Calculated properties

clean NiAl(110) slab, F atom (bonded to C) of intact adsorbed CF, at a coverage of 1.08/nm²; r²SCAN ΔSCF on r²SCAN+rVV10 geometries (remark: not checked against measurements; at best metastable, as a reacted form is lower); core-level F 1s binding-energy shift (relative to F bonded to H in gaseous HF, after adding the adsorbate-free surface's work function) -4.64 eV; initial-state part of the F 1s shift (relative to F bonded to H in gaseous HF, after adding the adsorbate-free surface's work function) 0.67 eV; final-state (screening) part of the F 1s shift (relative to F bonded to H in gaseous HF, after adding the adsorbate-free surface's work function) -5.31 eV
CoSi2(111) (bare, Si-Co-Si termination), F atom (bonded to Si of the surface; one of 2 alike) of reacted F2 (split into 2 × F (on Si)), at a coverage of 0.91/nm²; r²SCAN ΔSCF on r²SCAN+rVV10 geometries (remark: not checked against measurements; other products may be lower); core-level F 1s binding-energy shift (relative to F bonded to F in gaseous F2, after adding the adsorbate-free surface's work function) -6.67 eV; initial-state part of the F 1s shift (relative to F bonded to F in gaseous F2, after adding the adsorbate-free surface's work function) -2.71 eV; final-state (screening) part of the F 1s shift (relative to F bonded to F in gaseous F2, after adding the adsorbate-free surface's work function) -3.96 eV
amorphous Al2O3 with 7.2 F per nm², F atom (in F3Si; bonded to Si; one of 2 alike) of reacted SiF4 (split into F3Si (on Al, F and O) and F (on Al)), coverage 0.90 per nm²; r²SCAN ΔSCF on r²SCAN+rVV10 geometries (remark: not checked against measurements; one small patch, and a learned potential made the glass; the surface is metastable, as it has a lower form; other products may be lower); core-level F 1s binding-energy shift (relative to F bonded to Si in gaseous SiF4) -1.08 eV; initial-state part of the F 1s shift (relative to F bonded to Si in gaseous SiF4) 0.13 eV; final-state (screening) part of the F 1s shift (relative to F bonded to Si in gaseous SiF4) -1.21 eV
bare Co(0001) surface, F atom (bonded to Mo; F-Mo 1.86 Å) of intact adsorbed MoF6, at a coverage of 1.19/nm²; PBEsol ΔSCF on r²SCAN+rVV10 geometries (remark: not checked against measurements; at best metastable, as a reacted form is lower; a charge-transfer final state, so the main line may lie higher); core-level F 1s binding-energy shift (relative to F bonded to Mo in gaseous MoF6, after adding the adsorbate-free surface's work function) -4.49 eV
alpha-quartz silicon dioxide, C_O-F_i complex, charge -1, atom: F with 1 C at 1.46 Å, part of the defect; HSE06 ΔSCF on r²SCAN geometries (remark: such values missed their lab check, which had only other elements); core-level F 1s binding-energy shift (relative to F on O's site at charge +1) -6.50 eV
H-covered Si(100)-p(2×1) with all dimers doubly occupied (one H per dimer Si), F atom (bonded to Si of the surface; one of 2 alike) of reacted SF6 (split into F4S (with no bond to the surface) and 2 × F (on Si)), at a coverage of 0.85/nm²; r²SCAN ΔSCF on r²SCAN+rVV10 geometries (remark: not checked against measurements; other products may be lower); core-level F 1s binding-energy shift (relative to F bonded to S in gaseous SF6) -4.12 eV; initial-state part of the F 1s shift (relative to F bonded to S in gaseous SF6) -1.77 eV; final-state (screening) part of the F 1s shift (relative to F bonded to S in gaseous SF6) -2.35 eV
OH-terminated m-ZrO2(-111) (4.5 bridging OH nm⁻²), F atom (bonded to Zr of the surface; F-surface Zr 1.99 Å; one of 2 alike) of reacted NF3 (split into NO (with O from the slab, with no bond to the surface) and 3 × F (on Zr)), at a coverage of 0.75/nm²; PBEsol ΔSCF on r²SCAN+rVV10 geometries (remark: not checked against measurements; other products may be lower); core-level F 1s binding-energy shift (relative to F bonded to N in gaseous NF3) -6.20 eV
hydroxylated monoclinic HfO2(-111), with 2.3 terminal OH and 2.3 bridging OH per nm², F atom (bonded to C; one of 3 alike) of intact adsorbed CF3COOH, coverage 0.76 per nm²; r²SCAN ΔSCF on r²SCAN+rVV10 geometries (remark: not checked against measurements; at best metastable, as a reacted form is lower; a bond of the surface opens); core-level F 1s binding-energy shift (relative to F bonded to C in gaseous CF3COOH) -1.89 eV; initial-state part of the F 1s shift (relative to F bonded to C in gaseous CF3COOH) -0.70 eV; final-state (screening) part of the F 1s shift (relative to F bonded to C in gaseous CF3COOH) -1.19 eV
pristine (010) facet of Pnma NiSi (smallest lattice constant b), F atom (in CF2; bonded to C; one of 2 alike) of reacted CF3 (split into CF2 (on Si) and F (on Si)), at a coverage of 0.89/nm²; RPBE ΔSCF on r²SCAN+rVV10 geometries (remark: not checked against measurements; the thin slab distorts; the surface is metastable, as it has a lower form; other products may be lower); core-level F 1s binding-energy shift (relative to F bonded to H in gaseous HF, after adding the adsorbate-free surface's work function) -3.86 eV
clean RuAl(110) slab, F atom (bonded to C; one of 6 alike) of intact adsorbed hexafluorobutadiene, at a coverage of 1.00/nm²; r²SCAN ΔSCF on r²SCAN+rVV10 geometries (remark: not checked against measurements; at best metastable, as a reacted form is lower); core-level F 1s binding-energy shift (relative to F bonded to C in gaseous C4F6, 1.31 Å from its heavy neighbour, after adding the adsorbate-free surface's work function) -4.07 eV; initial-state part of the F 1s shift (relative to F bonded to C in gaseous C4F6, 1.31 Å from its heavy neighbour, after adding the adsorbate-free surface's work function) -1.46 eV; final-state (screening) part of the F 1s shift (relative to F bonded to C in gaseous C4F6, 1.31 Å from its heavy neighbour, after adding the adsorbate-free surface's work function) -2.61 eV
clean C54-TiSi2(001), F atom (in C4F3; bonded to C; one of 3 alike) of reacted hexafluorobutadiene (split into C4F3 (on Si and Ti) and 3 × F (on Ti)), at a coverage of 0.64/nm²; PBEsol ΔSCF on r²SCAN+rVV10 geometries (remark: not checked against measurements; the thin slab distorts; the surface is metastable, as it has a lower form; other products may be lower); core-level F 1s binding-energy shift (relative to F bonded to C in gaseous C4F6, 1.31 Å from its heavy neighbour, after adding the adsorbate-free surface's work function) -4.69 eV
calcium fluoride (Fm-3m, no. 225), O_F-H_i complex, charge 0, atom: F with 4 Ca at 2.33 to 2.43 Å and 1 O at 2.69 Å, 2.3 Å from the defect; PBEsol ΔSCF on r²SCAN geometries (remark: such values missed their lab check, which had only other elements); core-level F 1s binding-energy shift (relative to the perfect crystal) -0.17 eV